With PW91, we obtain for Al3As2Sb (space group P3m1) a hole mass (harmonic mean over directions) of 0.234 m_e.